Computed values

An O atom (bonded to 3 In and 1 Zn; 2.75 Å from the defect) at interstitial H (charge -1; as a hydroxyl; nearest metals Zn at 2.5 Å, Ga at 2.5 Å, Zn at 2.5 Å, In at 2.6 Å and In at 2.8 Å) in a-In–Ga–Zn–O with cation ratio In:Ga:Zn = 3:1:1 was studied in r2SCAN (remark: not checked against measurements; a learned potential made the glass; it may ionize in a larger cell; metals trap two of the electrons, and in HSE06 such forms are almost never as stable as charge +1; includes a lasting rearrangement of the glass; without the cell's charged background, about 0.2 eV higher per unit of positive charge; with the core hole its sign may differ), where its initial-state O 1s binding-energy shift (relative to its element's mean in the defect-free film) equals 0.09 eV and its initial-state O 1s binding-energy shift (relative to the same atom without the defect) equals -0.12 eV.
a neutral Cr atom interacting with a neutral Te atom in vacuum (lowest electronic state identified) was studied in scalar-relativistic r2SCAN, where its highest occupied orbital energy (0.3 Å apart) equals -6.22 eV, its highest occupied orbital energy (0.35 Å apart) equals -4.22 eV, its highest occupied orbital energy (0.4 Å apart) equals -5.26 eV, its highest occupied orbital energy (0.45 Å apart) equals -5.25 eV, its highest occupied orbital energy (0.5 Å apart) equals -5.05 eV and its highest occupied orbital energy (0.6 Å apart) equals -4.29 eV.
Within transition-state theory on rev-vdW-DF2//r2SCAN+rVV10, tetrakis(dimethylamido)titanium adsorbed on a full inhibitor layer of bis(dimethylamino)dimethylsilane (bound by SiMe2(NMe2)2 + H* → SiC4H12N* + C2H7N; 2.0 per nm²), less one molecule per cell, on a-TiO2 slab with 4.1 surface OH per nm² (in-plane cell area 1.46 nm²) (remark: not checked against measurements; one patch of a glass that a learned potential made; with estimated vibrations) is found to have a log10 of the rate constant of molecular desorption in s⁻¹ (150 °C) of 12.0.
Within PBEsol, the band of the rock of CH3 bonded to C (mixed with the C-C stretch of CH3 bonded to C; rock of CH3 bonded to N; the lower in wavenumber of 2 such; 3 modes per cell) at the reacting site after the step Si-H* + Hf(NEtMe)4 → Si-Hf(NEtMe)3* + HNEtMe on Si(111), with one H on each top Si atom (1.2 nm² cell) (remark: the product may have lower forms) is found to have a harmonic wavenumber (intensity-weighted mean) of 879 cm-1.
Within transition-state theory on r2SCAN+rVV10, the reaction Ge-O + H2 → Ge-H + H-O of one molecule with one Ge-O bond in a-GeO2 (one representative site, d(Ge–O) = 1.76 Å, ∠Ge–O–Ge = 126°, attacked Ge bound to 4 O, leaving O to 2 Ge) (remark: not checked against measurements; a learned potential made the glass; reducing the cations instead may be far more favourable; no tunnelling or back reaction) is found to have a log10 of the prefactor in s⁻¹ (including the zero-point term, 25 °C) of 10.7, a log10 of the rate constant in s⁻¹ (once the molecule is beside the bond, 400 °C) of -5.1, a log10 of the rate per bond in s⁻¹ (in equilibrium with the gas at 1 bar, 400 °C) of -8.9, a log10 of the prefactor in s⁻¹ (including the zero-point term, 400 °C) of 10.5, a log10 of the rate constant in s⁻¹ (once the molecule is beside the bond, 900 °C) of 1.3 and a log10 of the rate per bond in s⁻¹ (in equilibrium with the gas at 1 bar, 900 °C) of -2.3.
Within ωB97M-V/SMD//B3LYP-D4, the formation of HfF(NH2)3 and Hf(NH2)4 from HF and Hf(NH2)3(NHHf(NH2)3) in an aqueous medium (1 M in pure H2O, no dissociation, no explicit solvent waters) (remark: checked against only a few measurements; the continuum hydrates HF too weakly) is found to have a Gibbs energy of reaction at 25 °C of -117.2 kJ/mol and an electronic energy of reaction of -106.4 kJ/mol.
the gas-phase dissociative electron attachment e⁻ + TaFCl2 → TaCl2⁻ + F was studied in ωB97M-V//ωB97X-D3(BJ) (remark: not checked against measurements; a ground state's spin is unsure; spin-contaminated), where its thermochemical threshold energy at 0 K equals 4.86 eV.
the removal of OH from gaseous Re(OH)3 to leave Re(OH)2 was studied in r2SCAN-D4//ωB97X-D3(BJ) (remark: not checked against measurements; includes a large, rough spin-orbit shift; a ground state's spin is unsure), where its bond dissociation energy at 0 K equals 4.37 eV.